- Ga₂O₃ with an amorphous structure, O atom (neighbours Ga at 1.86 Å (which has 4 O), Ga at 1.88 Å (4 O), Ga at 1.92 Å (2 O); 2.72 Å from the defect) at an O vacancy with one H 2.1 Å away (charge 0; as H on metal; the missing O was bonded to 2 Ga; the metals nearest to the vacant site are Ga at 1.2 Å, Ga at 2.2 Å, Ga at 3.2 Å, Ga at 3.5 Å and Ga at 3.5 Å): LAK on r2SCAN geometries (remark: not checked against measurements; a learned potential made the glass; this form is never the stable one in HSE06) one-third of the trace of the ¹⁷O hyperfine tensor -53.0 MHz, ¹⁷O HFC tensor principal value of least magnitude -47.4 MHz, intermediate-magnitude principal value of the ¹⁷O hyperfine tensor -47.7 MHz, ¹⁷O hyperfine principal value (largest in magnitude) -64.0 MHz